When the reaction B(C2H5)3(g) → B(C2H5)2* + C2H5* (dissociative adsorption; B(C2H5)2 goes to the N atom and C2H5 to the Al atom) at two bonded surface atoms (bare Al and bare N) on bare AlN (11-20) surface (1.07 nm² cell) is calculated with r²SCAN+rVV10 (remark: charges from the smooth valence density), the atoms-in-molecules (Bader) charge on the reacting nitrogen in the activated complex is -2.40 e, the atoms-in-molecules (Bader) charge on the reacting aluminum in the activated complex is 2.40 e, the atoms-in-molecules (Bader) charge on the reacting boron in the activated complex is 1.98 e and the atoms-in-molecules (Bader) charge on the reacting carbon in the activated complex is -0.66 e. When the etch step *GaCl + HCl(g) → *GaCl-Cl + H (on 1 N), where Cl is shared with Ga and Ga (HCl splitting its H-Cl bond) on GaN(0001), with three Cl for every four top Ga atoms (at a site where one Ga atom starts bonded to N at 1.94, N at 1.95, N at 1.97, Cl at 2.17 Å, 1.05 nm² cell) is calculated with r²SCAN+rVV10 (remark: the polar slab has an unscreened field; the saddle covers only a later part of the step), the Bader charge of the reacting N atom in the activated complex is -1.59 e, the Bader charge of the reacting Ga atom in the activated complex is 1.67 e, the Bader charge of the reacting Cl atom in the activated complex is -0.49 e and the Bader charge of the reacting H atom in the activated complex is 0.38 e.